Within HISS+SOC, the (010) face of Be2Te3Zn (space group Cc) (6.1 Å thick) is found to have a valence band maximum below the vacuum level of 5.95 eV.

The (11-20) face of CuH6IrK2 (space group P-3m1) (11.3 Å thick) was studied in GGA-PBEsol, where its valence band maximum below the vacuum level equals 3.36 eV.

Within LDA, V_Cl^{0} (site 3 of 3) in a sheet of Cl7Nb3Te (33-atom supercell) (remark: doubtful) is found to have a valence band maximum below the vacuum level of 5.14 eV.

Within HSE, the (010) face of magnesium telluride (space group Pmmn) (21.0 Å thick) is found to have a valence band maximum below the vacuum level of 6.26 eV.

A (010) film of Ga2PAs (about 14 Å thick ({11-20} on the underlying hexagonal axes), with N for the outermost As) was studied in r²SCAN, where its valence band maximum below the vacuum level equals 4.58 eV.

Within LDA, a two-dimensional crystal of SSeSn (space group P6_3mc) (number of layers: 3) (remark: doubtful) is found to have a valence band maximum below the vacuum level of 6.56 eV.

Within PBEsol+U, the (101) face of tetragonal scheelite bismuth vanadate (space group I4_1/a) (4.7 Å thick) is found to have a valence band maximum below the vacuum level of 6.50 eV.

V_S^{0} (site 1 of 2) in a sheet of Mo3S2Se4 (27-atom supercell) was studied in GGA-PBEsol (remark: doubtful), where its valence band maximum below the vacuum level equals 5.10 eV.

A two-dimensional crystal of S4Sb6Se2Te3 (space group Cm) (thickness 1 layer) was studied in HSE06+D3(BJ) (remark: doubtful), where its valence band maximum below the vacuum level equals 5.28 eV.

The (11-20) face of BeHgMgS3 (space group P3m1) (5.8 Å thick) was studied in WC, where its valence band maximum below the vacuum level equals 5.86 eV.

Within r²SCAN, the (010) face of CdMgS3Zn (space group Imm2) (7.9 Å thick) is found to have a valence band maximum below the vacuum level of 6.32 eV.

Experimentally, AgCl (Fm-3m) has an ionisation energy of 7.55 eV (UPS). Within HSE12, the (11-20) face of silver chloride (space group R3m) (10.4 Å thick) is found to have a valence band maximum below the vacuum level of 7.61 eV.

A sheet of PtS2 (space group P63mc) (1 layer) was studied in rev-vdW-DF2, where its valence band maximum below the vacuum level equals 6.56 eV.

Within BEEF-vdW, the (11-20) face of Cl6CsInZn (space group P312) (12.9 Å thick) is found to have a valence band maximum below the vacuum level of 7.59 eV.

Within MVS, the (010) face of Al2AsInP2 (space group Cm) (10.0 Å thick) is found to have a valence band maximum below the vacuum level of 6.03 eV.

The (110) face of CuO4Y2 (space group Cmce) (9.8 Å thick) was studied in GGA-PBEsol, where its valence band maximum below the vacuum level equals 4.98 eV.

V_Ag^{0} in a sheet of Ag2Cl6Hf (36-atom supercell) was studied in HSE, where its valence band maximum below the vacuum level equals 7.90 eV.

Within r²SCAN, the (101) face of Te4Ti5 (space group I4/m) (3.4 Å thick) is found to have a valence band maximum below the vacuum level of 4.39 eV.

The (010) face of ordered Ga0.5Al0.5N (space group Cm) (6.3 Å thick) was studied in rev-vdW-DF2, where its valence band maximum below the vacuum level equals 6.02 eV.

A two-dimensional crystal of ordered PtS0.5Se1.5 was studied in GGA-PBEsol, where its valence band maximum below the vacuum level equals 5.84 eV.

The (001) face of Ge2O6SnZn (space group C2/c) (10.6 Å thick) was studied in GGA-PBEsol, where its valence band maximum below the vacuum level equals 5.93 eV.

The (010) face of Ag2CaF8Ge (space group Cmmm) (3.8 Å thick) was studied in LDA, where its valence band maximum below the vacuum level equals 6.65 eV.

The (010) face of As2Ga3InN2 (space group Cm) (3.6 Å thick) was studied in r²SCAN, where its valence band maximum below the vacuum level equals 5.46 eV.

A (10-10) film of AlSiO3 (about 8 Å thick (on the ordered crystal's own axes)) was studied in GGA-PBEsol, where its valence band maximum below the vacuum level equals 5.92 eV.